According to PBEsol, a perfect crystal of hcp Ru (mode I loading normal to (10-11) at 0 K, fixed cross-section, no shear, slip suppressed by the minimum cell size, tension positive) has a normal stress (at 0% strain) of 0.0 GPa, a normal stress (at 3% strain) of 16.8 GPa, a normal stress (at 6% strain) of 29.5 GPa, a normal stress (at 9% strain) of 38.6 GPa, a normal stress (at 12% strain) of 44.8 GPa and a normal stress (at 15% strain) of 48.5 GPa.